Calculations on YKGeS4 in P21, No. 4 with r2SCAN+rVV10 and r2SCAN yield a wavenumber of the most intense infrared band of 240 cm⁻¹, an integrated molar absorption coefficient of the strongest IR band of 371 km/mol, a total IR intensity of 1994 km/mol and a highest polar LO phonon frequency of 448 cm⁻¹.
With r2SCAN+rVV10 and r2SCAN, we obtain for aluminum monoselenide in P-6m2, No. 187 a wavenumber of the most intense infrared band of 298 cm⁻¹, an integrated molar absorption coefficient of the strongest IR band of 341 km/mol, a total IR intensity of 466 km/mol and a highest polar LO phonon frequency of 350 cm⁻¹.
With r2SCAN+rVV10 and r2SCAN, we obtain for C10H20CaN2O8S2 in P-1, No. 2 a wavenumber of the most intense infrared band of 3415 cm⁻¹, an integrated molar absorption coefficient of the strongest IR band of 1637 km/mol, a total IR intensity of 11023 km/mol and a highest polar LO phonon frequency of 3428 cm⁻¹.
With r2SCAN+rVV10 and r2SCAN, we obtain for ErCsSiS4 in P212121, No. 19 a wavenumber of the most intense infrared band of 502 cm⁻¹, an integrated molar absorption coefficient of the strongest IR band of 400 km/mol, a total IR intensity of 2143 km/mol and a highest polar LO phonon frequency of 589 cm⁻¹.
With DFT-r2SCAN, we obtain for W2SrBaO8 in I-4m2, No. 119 a wavenumber of the most intense infrared band of 827 cm⁻¹, an integrated molar absorption coefficient of the strongest IR band of 2562 km/mol, a total IR intensity of 6198 km/mol and a highest polar LO phonon frequency of 919 cm⁻¹.
With r2SCAN+rVV10 and HSE06, we obtain for MnMg2Se3 in Imm2, No. 44 a wavenumber of the most intense infrared band of 283 cm⁻¹, an integrated molar absorption coefficient of the strongest IR band of 386 km/mol, a total IR intensity of 1469 km/mol and a highest polar LO phonon frequency of 335 cm⁻¹.
With r2SCAN+U+rVV10 and r2SCAN+U, we obtain for K2Mo2O5(C2O4)2·2H2O in P21/c a wavenumber of the most intense infrared band of 3406 cm⁻¹, an integrated molar absorption coefficient of the strongest IR band of 3644 km/mol, a total IR intensity of 24071 km/mol and a highest polar LO phonon frequency of 3437 cm⁻¹.
With DFT-r2SCAN, we obtain for zinc fluorosilicate in R-3, No. 148 a wavenumber of the most intense infrared band of 701 cm⁻¹, an integrated molar absorption coefficient of the strongest IR band of 1332 km/mol, a total IR intensity of 2834 km/mol and a highest polar LO phonon frequency of 850 cm⁻¹.
With r2SCAN+U and HSE06, we obtain for TiCsF4 in P4/nmm, No. 129 a wavenumber of the most intense infrared band of 456 cm⁻¹, an integrated molar absorption coefficient of the strongest IR band of 786 km/mol, a total IR intensity of 1984 km/mol and a highest polar LO phonon frequency of 676 cm⁻¹.
With r2SCAN+U and HSE06, we obtain for FeCoP4O12 in C2/c, No. 15 a wavenumber of the most intense infrared band of 997 cm⁻¹, an integrated molar absorption coefficient of the strongest IR band of 2617 km/mol, a total IR intensity of 13106 km/mol and a highest polar LO phonon frequency of 1365 cm⁻¹.
With DFT-r2SCAN, we obtain for Na2Ca2C3O9 in Amm2, No. 38 a wavenumber of the most intense infrared band of 1493 cm⁻¹, an integrated molar absorption coefficient of the strongest IR band of 2893 km/mol, a total IR intensity of 10022 km/mol and a highest polar LO phonon frequency of 1598 cm⁻¹.
Calculations on moganite-type AlPO4 in P2/c with DFT-r2SCAN yield a wavenumber of the most intense infrared band of 1109 cm⁻¹, an integrated molar absorption coefficient of the strongest IR band of 583 km/mol, a total IR intensity of 4416 km/mol and a highest polar LO phonon frequency of 1261 cm⁻¹.
With r2SCAN+U, we obtain for RhCoY2O6 in P21/c, No. 14 a wavenumber of the most intense infrared band of 581 cm⁻¹, an integrated molar absorption coefficient of the strongest IR band of 1129 km/mol, a total IR intensity of 7163 km/mol and a highest polar LO phonon frequency of 666 cm⁻¹.
Calculations on Y3Ga5O12 in Ia-3d with DFT-r2SCAN yield a wavenumber of the most intense infrared band of 324 cm⁻¹, an integrated molar absorption coefficient of the strongest IR band of 4911 km/mol, a total IR intensity of 13957 km/mol and a highest polar LO phonon frequency of 717 cm⁻¹.
Calculations on BaMnIrO6 in P312 with r2SCAN+U and HSE06 yield a wavenumber of the most intense infrared band of 462 cm⁻¹, an integrated molar absorption coefficient of the strongest IR band of 6425 km/mol, a total IR intensity of 9470 km/mol and a highest polar LO phonon frequency of 699 cm⁻¹.
With r2SCAN+rVV10 and r2SCAN, we obtain for lithium yttrium borohydride in P-42m, No. 111 a wavenumber of the most intense infrared band of 2355 cm⁻¹, an integrated molar absorption coefficient of the strongest IR band of 682 km/mol, a total IR intensity of 5349 km/mol and a highest polar LO phonon frequency of 2579 cm⁻¹.